Crystal; Space group; Case; Functional; Remark; Minimum xenon ion kinetic energy to reach the recoil threshold for any stable defect [eV]; E_min of electrons to transfer E_d (any surviving defect) [keV]
Sb2 Te3; -; primary Sb recoil, tetradymite structure, primary knock-on atom coordinated by 6 Te, 140-atom simulation cell at 0 K with the r2SCAN+rVV10 lattice, Miller-Bravais recoil direction [-1 0.39 0.61 0.14], 19° from the nearest bond direction, straight-line path passing 1.0 Å from the Te atom 2.8 Å ahead; r²SCAN molecular dynamics; "not checked against measurements; the damage lies in a narrow window, as a stronger kick left none; from the kinematics of one head-on collision with a free atom"; 19.7; 663
Al1 As1; #216; primary As recoil, T = 0 K, 144 atoms, CN = 4 (Al), initial velocity along [0.17 -1 0.01], 48° off the PKA→bonded neighbor vector, impact parameter b = 1.6 Å to Al 4.4 Å ahead; r²SCAN molecular dynamics; "not checked against measurements; from the kinematics of one head-on collision with a free atom"; 17.7; 402